Simulation summary

Within r2SCAN+rVV10, orthorhombic ScSi(111) on a rhombohedral PtCoO2(01-12) substrate is found to have a work of separation of 2.96 J/m², a shortest distance across of 1.78 Å and a contact potential of -0.922 eV.